First-principles data

compound & symmetry & theory & formation energy per atom [eV per atom] \\
\hline
Cd$_{4}$SSe$_{2}$Te & P-4m2 & PBEsol & -0.5 \\
ZrCdCu & P-6m2 & MS-PBEl & -0.1 \\